DFT results

Sb2S3 [#164] by B3LYP => calculated smallest direct gap 1.530 eV [experiment: Sb2S3 (Pnma): smallest direct gap 1.72 eV (single crystal, optical absorption)]